Computed values

(110)-oriented Ir8Ru surface (space group I4/mmm), film thickness 11.5 Å by PBEsol -> work function 5.6 eV
(110)-oriented GaTi3O surface (space group Cmcm), film thickness 11.8 Å by PBEsol -> work function 3.6 eV
(10-10)-oriented Sn2Hf6Ge surface (space group P-62m), film thickness 19.6 Å by PBEsol -> work function 4.1 eV
ZnCdS2 (space group Pmm2), neutral vacancy on the Zn sublattice (site 1 of 2), vs. pure elements, 24 atoms/cell by r2SCAN -> formation energy 4.6 eV
Ga4P3Sb (space group P3m1), neutral vacancy on the P sublattice (site 3 of 3), supercell size: 32 atoms by r2SCAN (remark: doubtful) -> net spin moment of the cell 0.445 μB, largest spin moment on one atom 0.042 μB
CoGeO3 (space group C2/c), (001) surface, 9.9 Å film by r2SCAN -> surface energy 1.2 J/m²
FeAlCu2S4 (space group I-4) by PBEsol -> volume 18 Å³ per atom
La3YTe4O4 (space group C2) by SevenNet-0 (machine-learned potential) -> bulk modulus 83 GPa
ThIrBi, (110) film, about 7 Å thick, with Y for the outermost Th by HSE06 (remark: doubtful: this k-mesh is coarse for a metal) -> work function 3.7 eV
InSc4Y2N7 (space group C2/m), neutral vacancy on the Sc sublattice (site 1 of 2), vs. pure elements, 42 atoms/cell by SevenNet-0 (machine-learned potential) -> formation energy 6.5 eV
Al6Ag (space group R-3m) by TASK -> density of states within about 0.2 eV of the Fermi level 0.293 states/eV per atom
Bi4S2SeTe3 (space group Imm2) by r2SCAN -> density of states within about 0.4 eV of the Fermi level 0.404 states/eV per atom
LaYAuZn (space group P4mm), (110) surface, 5.1 Å film by vdW-DF-C09 -> work function 2.3 eV
Mo10B4AsP (space group I422) by r2SCAN -> formation energy -0.4 eV per atom
In3Au4Sb3Bi2 (space group Cm), Bi-site Ge (next to 4 Au and 6 Sb), 1/6 substitution by PBEsol -> substitution energy 0.3 eV
ZnMg7 (space group P-6m2), neutral Mg on the Zn site, 48-site supercell, μ_Zn at the Zn-rich limit by r2SCAN -> formation energy 0.0 eV
Ca2Pt3NiGe4 (space group P-4m2), neutral Pt vacancy (4-fold site), 30-atom cell, from the pure elements by PBEsol -> formation energy 1.5 eV
BiIn2Te (space group Cmcm) by HSE06 -> density of states within about 0.2 eV of the Fermi level 0.263 states/eV per atom
Si2CN4 (space group Pc), Si-site Li, 1/8 substitution by optB86b-vdW -> net spin moment of the cell 3 μB, largest spin moment on one atom 0.419 μB
Ga3PtSr (space group C2/c), Ga-site Si (5-fold site), 1/18 substitution by PET-MAD-S 1.6 (machine-learned potential) -> substitution energy 0.0 eV
HgGd, (110)-oriented slab, thickness of about 13 Å, with substitution of the outermost Gd by Lu by r2SCAN -> density of states within about 0.2 eV of the Fermi level 0.790 states/eV per atom, spin polarisation near the Fermi level 21.32 %, largest spin moment on one atom 7.472 μB
A15 AuNb3, Au-site Sc, 1/8 substitution by r2SCAN -> substitution energy 0.9 eV
(100)-oriented Ag4Ti surface (space group I4/m), film thickness 6.4 Å by r2SCAN -> calculated band gap 0.0 eV
Co3Ni4Al7 (space group Pm), neutral Co-on-Ni antisite (site 1 of 4), 28-atom cell by HSE12s -> spin polarisation near the Fermi level -1.56 %, net spin moment of the cell 10.34 μB, largest spin moment on one atom 1.590 μB